First-principles data

Compound, Space group, System, Theory, Result
Mo2H, "I41/amd, no. 141", with the lattice vectors of V2H, PBEsol, room-temperature resistivity 42.1 μΩ-cm
Li2Ge, "Cmcm, no. 63", -, HSE06, formation energy -0.31 eV atom⁻¹